Calculated properties

With ωB97X-D3(BJ), we obtain for gas-phase ligand exchange between MoH(O)₂F and SiH₄ to form MoH₂(O)₂ and SiH₃F an entropy change of the reaction at 298 K and 1 bar of 6.2 J/(mol K) and a ΔZPVE from reactants to products of 1.7 kJ/mol.
With ωB97X-D3(BJ), we obtain for the reaction of BBr₃ with (CH₃)₂NNH₂ to form BBr₂NHN(CH₃)₂ and HBr in the gas phase an entropy change of the reaction at 298 K and 1 bar of -21.9 J/(mol K) and a ΔZPVE from reactants to products of -9.4 kJ/mol.
With ωB97X-D3(BJ), we obtain for the gas-phase reaction Hf(CH3O)3Cp + SiH3NHSiH3 → Hf(N(SiH3)2)(CH3O)2Cp + CH3OH (second reactant: a molecular model of an imide bridge; surface modeled: silicon nitride) an entropy change of the reaction at 298 K and 1 bar of -24.5 J/(mol K).
Calculations on the protolysis reaction RhF₆(g) + (CH₃)₂NNH₂(g) → Rh(CH₃N(CH₃)NH)F₅(g) + HF(g) with ωB97X-D3(BJ) (remark: a species has a lower, rearranged form) yield an entropy change of the reaction at 298 K and 1 bar of -2.7 J/(mol K) and a ΔZPVE from reactants to products of -7.3 kJ/mol.
Calculations on the gas-phase silylation Co(tmeda)Cl2 + SiH2Cl2 → Co(SiHCl2)(tmeda)Cl + HCl (tmeda: tetramethylethylenediamine) with ωB97X-D3(BJ) yield an entropy change of the reaction at 298 K and 1 bar of -23.3 J/(mol K) and a ΔZPVE from reactants to products of -5.8 kJ/mol.
With ωB97X-D3(BJ), we obtain for the gas-phase abstraction Ru(cymene)(chd) + CH3 → Ru(cyclo[CH2CHCHCHCHCH])(cymene) + CH4 (chd: 1,3-cyclohexadiene, cymene: p-cymene) an entropy change of the reaction at 298 K and 1 bar of 6.9 J/(mol K) and a ΔZPVE from reactants to products of 3.2 kJ/mol.
With ωB97X-D3(BJ), we obtain for the gas-phase reaction between Nb(CH₃)₃Cl₂ and CH₃ yielding Nb(CH₂)(CH₃)₂Cl₂ and CH₄ by abstraction (remark: a species has a lower, rearranged form) an entropy change of the reaction at 298 K and 1 bar of 4.4 J/(mol K) and a ΔZPVE from reactants to products of 5.7 kJ/mol.
With ωB97X-D3(BJ), we obtain for the gas-phase abstraction MoHCp(CO)3 + O → MoCp(CO)3 + OH an entropy change of the reaction at 298 K and 1 bar of 37.8 J/(mol K) and a ΔZPVE from reactants to products of 0.3 kJ/mol.
Calculations on the reaction of Ta(CH₃)(NH₂)₂Cl₂ with NH₃ to form Ta(NH₂)₃Cl₂ and CH₄ in the gas phase with ωB97X-D3(BJ) yield an entropy change of the reaction at 298 K and 1 bar of -25.7 J/(mol K) and a ΔZPVE from reactants to products of 2.9 kJ/mol.
With ωB97X-D3(BJ), we obtain for the gas-phase reaction Ru(EtCp)(dmpd) + SiH(NH2)3 → RuH(EtCp) + Si(NH2)3(CH(C(CH2)(CH3))2) (second reactant: a molecular model of a hydride on nitride; surface modeled: silicon nitride; dmpd: 2,4-dimethylpentadienyl) an entropy change of the reaction at 298 K and 1 bar of 50.9 J/(mol K) and a ΔZPVE from reactants to products of -10.6 kJ/mol.
With ωB97X-D3(BJ), we obtain for the gas-phase ligand exchange Ta(N(CH3)2)5 + AlH(CH3)2 → TaH(N(CH3)2)4 + Al(N(CH3)2)(CH3)2 an entropy change of the reaction at 298 K and 1 bar of 19.5 J/(mol K) and a ΔZPVE from reactants to products of 3.1 kJ/mol.
With ωB97X-D3(BJ), we obtain for the gas-phase silylation WH2Cp2 + SiHCl3 → WH(SiCl3)Cp2 + H2 an entropy change of the reaction at 298 K and 1 bar of -54.5 J/(mol K) and a ΔZPVE from reactants to products of -12.7 kJ/mol.